First-principles data

1. MgBaAsCl (P4/nmm): LDA electronic density of states near the Fermi level (within about 0.2 eV) 0.184 states/eV per atom